DFT results

Q: What does DFT (PBEsol) give for the (001) surface of SrCrO4 (I41/a) (12.3 Å film)?
A: The ionization potential is 7.0 eV.

Q: What does r²SCAN+D3(BJ)-ATM give for Sr4RhAg (C2/c)?
A: The heat of formation is -0.2 eV atom⁻¹.